Computed values

MS1 predicts that a Zn dopant on a Mg site in MgSc2SnO6 (space group R3) (1-in-4 replacement) has a computed largest gap near E_F of 4.046 eV and a computed HOMO-LUMO gap of 4.046 eV.
r2SCAN+SOC predicts that the (100) surface of LaCu2GaSn (space group P4/nmm) (10.9 Å film) (remark: doubtful: the cells may differ in a second way, such as a distortion that only some of them made, so their differences needn't come from the stated change) has an electron work function of 3.97 eV.
vdW-DF-cx gives the neutral Sn self-interstitial in PdSnS (space group Pca2_1) (24-atom supercell, elemental reference states) (remark: doubtful: it includes the strain energy of another functional's geometry) a formation energy E_f of 3.26 eV.
r2SCAN+D3(BJ) gives a Sb dopant on a S site in 1T-platinum disulphide (1-in-18 replacement) (remark: doubtful) a total spin magnetic moment of the cell of 0.407 μB and a largest on-site spin moment of 0.051 μB.
DFT-r2SCAN gives V3SiC (space group Cmcm) an electronic density of states near the Fermi level (within about 0.2 eV) of 0.582 states/eV per atom.
HSE12s gives the (110) surface of MnPdGa2 (space group P4/mmm) (7.9 Å film) (remark: doubtful: it includes the strain energy of another functional's geometry) a surface energy σ of 0.78 J/m².
DFT-r2SCAN predicts that a neutral Ra vacancy in Ra2LaOsO6 (space group Fm-3m) (30-atom simulation cell) (remark: not the ground state) has an average outward relaxation of the first-neighbor shell around the defect of 0.079 Å and a maximum atomic displacement in the host lattice of 0.120 Å.
DFT-PBEsol predicts that a neutral In vacancy in Zr3Au2In (space group P4/mmm) (24-atom simulation cell) has an electronic density of states near the Fermi level (within about 0.4 eV) of 1.000 states/eV per atom.